Simulation summary

When Sn₃GaMg₄Sr₄ in #6 is calculated with LAK (remark: doubtful: it includes the strain energy of another functional's geometry), the E_mix (ref. SrMgSn and SrMgGa, both Pnma) is 3.730 meV/atom.

When SnGa₃Mg₄Sr₄ in #6 is calculated with LDA (remark: doubtful: it includes the strain energy of another functional's geometry), the E_mix (ref. SrMgSn and SrMgGa, both Pnma) is 5.326 meV/atom.